Simulation summary

| formula | symmetry | functional | calculated electronic band gap [eV] |
|---|---|---|---|
| Cs11La13N2Se3S20 | P1 | HSE06 | 2.09 |